Computed values

the reaction Ir(hfac)* + O* → Ir(CF3C(O)CC(CF3)O)* + OH* on Ir(111), hfac: hexafluoroacetylacetonate; harmonic transition-state theory on rev-vdW-DF2 (remark: this method missed its lab check on barriers; the barrier may be too low, as DFT didn't follow the whole path); log10(k_f/s⁻¹) at 200 °C, per site at unit coverages -5.8; log10(k_f/s⁻¹) at 300 °C, per site at unit coverages -2.6; log10(k_f/s⁻¹) at 400 °C, per site at unit coverages -0.4; log₁₀(k_−1/s⁻¹), reverse step, per site with θ = 1 for each reacting adsorbate, T = 300 °C 0.0
a-InGaZnO4 obtained at a quenching rate of 3 K ps⁻¹, O atom (bonded to 3 In and 1 Zn; 3.31 Å from the defect) at interstitial H (charge +1; as a hydroxyl; nearest metals Ga at 2.3 Å, Ga at 2.4 Å, In at 2.6 Å, Ga at 3.0 Å and Ga at 3.0 Å); DFT-r2SCAN (remark: not checked against measurements; a learned potential made the glass; without the cell's charged background, about 0.2 eV higher per unit of positive charge; with the core hole its sign may differ); initial-state O 1s core-level binding energy shift relative to the O average in the defect-free film 0.28 eV; O 1s binding energy shift without final-state effects, relative to the same atom in the absence of the defect 0.12 eV
wurtzite AlN, Zr–vacancy complex (Zr_Al–V_N), most stable geometry for each charge state; DD-r2SCAN (remark: not checked against measurements); relaxation volume of the defect with charge +1, electron chemical potential at the VBM 5.8 Å³; relaxation volume (charge state +1, electron reservoir at the CBM) 12.8 Å³; dE_f/dε_∥ ((001) biaxial strain, tension positive, charge state +1, E_F = E_VBM) -51 meV/%; strain derivative of the defect formation energy for uniaxial stress along [100] (tensile strain positive), charge state +1, E_F at the VBM, minimum over defect orientations -31 meV/%; upper limit over orientations of the formation energy vs. tensile strain slope, uniaxial stress along [100], charge +1, Fermi energy at the valence band edge 7 meV/%
gaseous Mo(O)Et, name: ethyloxomolybdenum; PBE0-D3(BJ)//ωB97X-D3(BJ) (remark: not checked against measurements; a ground state's spin is unsure); adiabatic IP (cation undergoes rearrangement) 7.31 eV; electron affinity E(optimized neutral) − E(optimized anion) 0.81 eV; first VDE of the corresponding monoanion 0.85 eV
gaseous TaCl4(OSiH3)⁻, doublet, anion of: tetrachloro(siloxo)tantalum; ωB97X-D3(BJ); maximum Cl-Ta-O angle 122 degrees
hexagonal Sr7Au3 (P63mc, #186), r2SCAN-optimized geometry; LAK + Boltzmann transport with a constant mean free path (remark: not checked against measurements); transverse orbital magnetoresistance ratio averaged over three axes for field times mean free path of 100 T nm 4.7 %; transverse orbital magnetoresistance ratio averaged over three axes for field times mean free path of 1000 T nm 86 %; orbital magnetoresistance with field parallel to current (average of three axes, B times mean free path = 100 T nm) 1.6 %; orbital magnetoresistance with field parallel to current (average of three axes, B times mean free path = 1000 T nm) 21 %
diamond cubic Si, Sn–C complex (Sn_Si–C_i), charge +1, spin 1/2, about Cs symmetry, nucleus: Si with 1 C at 1.82 Å and 3 Si at 2.34 to 2.40 Å, 1.82 Å from the atom with the most spin; DD-PBE0 on HSE06 geometries (remark: sensitive to the k-mesh; rough, as it's sensitive to the k-mesh; the isotropic part lacks core polarization); isotropic hyperfine constant a(²⁹Si) 21.8 MHz; ²⁹Si anisotropic HFCC A_aniso (A∥ = A_iso + 2A_aniso) -1.78 MHz
GaAs (F-43m), in shear on (111) along [11-2], other stresses relaxed; DFT-r2SCAN; ΔV/V_0 at shear strain γ = 21% -0.8 %; ΔV/V_0 at shear strain γ = 24.5% -1.1 %; ΔV/V_0 at shear strain γ = 28% -1.6 %; ΔV/V_0 at shear strain γ = 31.5% -2.3 %; ΔV/V_0 at shear strain γ = 35% -2.9 %; ΔV/V_0 at shear strain γ = 38.5% -3.7 %
a-Al2O3 slab with 7.2 surface OH per nm², reaction [CH3S]* + Mo(CO)6 → [CH3S]Mo(CO)5* + CO at a full inhibitor layer of methanethiol (bound by MeSH + OH* → CH3S* + H2O; 4.5 per nm²), in-plane cell area 1.11 nm²; r2SCAN+rVV10 (remark: one patch of a glass that a learned potential made; the slab has a lower form); q_Bader of the reacting S atom at the transition state -0.77 e; q_Bader of the reacting Mo atom at the transition state 1.42 e; q_Bader of the reacting C atom at the transition state 1.13 e
(001)-oriented rock-salt MgO/BeO superlattice, 4 and 2 cation planes in turn, stress-free, space group Pmn21, pseudocubic axes a ≤ b; r2SCAN+rVV10 (remark: not checked against measurements; the rock-salt cell is probably only metastable); average polar displacement of Mg along a 0.114 Å; b component of the average Mg polar displacement 0.114 Å; site-averaged Mg polar displacement δ_c 0.000 Å; point-charge polarization with formal ionic charges 53.9 μC/cm²
Nb4V2Si5 (Ibam), r2SCAN structure, axes c < a < b; LAK + Boltzmann transport with a constant relaxation time (remark: the same calculation in r2SCAN missed its lab check on Hall coefficients for a constant mean free path; a component's sign depends on the scattering that is assumed); 295 K ordinary Hall coeff. (low field, B along a, − for electrons, + for holes) -4.97 ×10⁻¹⁰ m³/C; normal Hall coefficient at 295 K (low field along b, negative for n-type conduction) -3.85 ×10⁻¹⁰ m³/C; low-field ordinary Hall coeff. (295 K, B ∥ c, n-type negative) -0.695 ×10⁻¹⁰ m³/C; direction-averaged initial slope dρ_H/dB of the ordinary Hall resistivity at 295 K (negative if electron-like) -3.17 ×10⁻¹⁰ m³/C
wz-GaN with a cation-site Sc concentration of 12.5%, cell and ions relaxed to zero stress, single Ga42Sc6N48 SQS cell; DFT-r2SCAN (remark: not checked against measurements); longitudinal sound velocity v_33^D 7.71 km/s
Hf_Co in CoAl(110) (Al/Co-terminated, site depth 0.2 Å); RPBE on rescaled rev-vdW-DF2 geometries (remark: the same calculation in rev-vdW-DF2 missed its lab check on pure metals); energy to replace one cobalt atom with hafnium, using solid hafnium and ferromagnetic solid cobalt as reservoirs 0.74 eV; segregation energy E_seg with respect to the same type of site at a depth of 4.1 Å (negative if this site is favoured) -1.70 eV
isolated system of two neutral cadmium atoms, lowest-energy electronic state found; scalar-relativistic r2SCAN; HOMO energy at 1.4 Å -4.14 eV; HOMO energy at 1.5 Å -3.89 eV; HOMO energy at 1.6 Å -4.00 eV; HOMO energy at 1.8 Å -4.17 eV; HOMO energy at 2 Å -4.31 eV; HOMO energy at 2.2 Å -4.44 eV
neutral hydrolysis of the Si–H bond of SiGe in aqueous media (cluster model: SiH2(GeH3)–H), model with 3 extra explicit waters, reacting directly in pure water without forming an adduct; r2SCAN-D4/SMD//B3LYP-D4 (remark: this method missed its lab check); Gibbs free energy barrier at 25 °C (largest rise from the reactants or any preceding minimum) 112.2 kJ mol⁻¹; log10 of the per-bond transition state theory rate in s⁻¹ at 25 °C in pure H2O -6.9
second transition state in the aqueous cleavage of the Si-F bond of Si(OH)3-F by OH⁻, 3 further explicit waters, etchant at 1 mol/L, associative path; at this point: Si-F breaks; ωB97M-V/SMD//B3LYP-D4; Si-F WBO (bond to leaving group) 0.24; IAO partial charge of the central Si 1.90 e; leaving-fluorine IAO charge -0.66 e
the reaction Rh(cyclo[CCHCHCHCH])* → Rh* + cyclo[CCHCHCHCH]* on Rh(211); rev-vdW-DF2 (remark: this method puts whole depositions too far uphill); energy of reaction with all species adsorbed separately 0.07 eV
isolated neutral Ba–Pt diatomic system, lowest state found, classical two-body scattering using the repulsive portion of V(R), COM collision energy; scalar-relativistic LDA (remark: not checked against measurements); momentum-transfer cross section at 100 eV 5.54 Å²; momentum-transfer cross section at 300 eV 3.79 Å²; momentum-transfer cross section at 1000 eV 2.26 Å²; momentum-transfer cross section at 3000 eV 1.28 Å²
gaseous WF4(NH2), name: amidotetrafluorotungsten; ωB97M-V//ωB97X-D3(BJ) (remark: not checked against measurements); IP_vert 9.06 eV; adiabatic IE 8.60 eV; electron affinity (vertical) 1.00 eV; electron affinity E(optimized neutral) − E(optimized anion) 1.57 eV; first VDE of the corresponding monoanion 2.28 eV
amorphous multicomponent oxide with In, Ga and Zn cations in a mole ratio of 2:1:1, In atom (bonded to 5 O; to 4 O without the defect; 3.26 Å from the defect) at an O vacancy holding one H (charge -1; as H on metal; the missing O was bonded to 3 In and 1 Zn; nearest metals In at 2.0 Å, In at 2.1 Å, Zn at 2.3 Å, In at 2.5 Å and Zn at 3.3 Å); DFT-r2SCAN (remark: not checked against measurements; a learned potential made the glass; it may ionize in a larger cell; metals trap two of the electrons, and in HSE06 such forms are almost never as stable as charge +1; includes a lasting rearrangement of the glass; without the cell's charged background, about 0.2 eV higher per unit of positive charge; with the core hole its sign may differ); initial-state In 1s core-level binding energy shift relative to the In average in the defect-free film -0.31 eV; In 1s binding energy shift without final-state effects, relative to the same atom in the absence of the defect -0.22 eV
zinc blende SiC, Ni substitutional on Si, q = -1, 3 unpaired spins, without phonon-carrier scattering; PBEsol (partly with r2SCAN force constants) + T-matrix and Boltzmann transport (remark: the same calculation in r2SCAN missed its lab check on dopants that give free carriers; the defect's scattering is probably a little low; leaves out scattering by the defect's spin or reorientation; may not be converged in the phonon mesh; from a small supercell, whose images affect the defect strongly); phononic thermal conductivity at 300 K with 1 × 10¹⁷ defects per cubic centimeter 481 W m⁻¹ K⁻¹; κ_ph (T = 300 K, n_def = 1 × 10¹⁸ cm⁻³) 467 W m⁻¹ K⁻¹; 300 K lattice thermal conductivity at a defect density of 1E19 cm-3 392 W m⁻¹ K⁻¹; κ_latt(300 K) at a defect concentration of 1×10²⁰ cm⁻³ 233 W m⁻¹ K⁻¹; κ_L at 300 K with 1 × 10²¹ defects/cm³ 109 W m⁻¹ K⁻¹
bare TiN(100), ordered monolayer of the phosphonic acid C8H19O3P (R-PO(OH)2 → RPO3H* + ½ H2, R = octyl); BEEF-vdW on rev-vdW-DF2 geometries (remark: this kind of calculation missed its lab check); optimal packing density among 3.2, 3.74 and 4.48 (lowest energy per molecule) 3.20 molecules/nm²
cyclo-[C(CH(CH2)2)CHCC(CH3)(O)CHCH] on Ru(10-15); rev-vdW-DF2; total net Bader charge summed over the adsorbate atoms -1.49 e; work-function difference between the surface with and without the adsorbate, one adsorbate per 1.69 nm² -0.43 eV; highest unscaled harmonic adsorbate frequency ω_max 3015 cm^-1
Mo surface vacancy on bcc Mo(110), bulk-truncated surface; RPBE + transition-state theory with r2SCAN vibrations (remark: the same calculation in r2SCAN missed its lab check on pure metals' adatoms); decimal logarithm of the defect diffusivity in cm²/s for surface migration across [001] at 300 °C -11.9; log10[δ_s D_s (cm³/s)] across [001] at T = 100 °C -43.4; log10[δ_s D_s (cm³/s)] across [001] at T = 300 °C -31.1; log10[δ_s D_s (cm³/s)] across [001] at T = 400 °C -27.7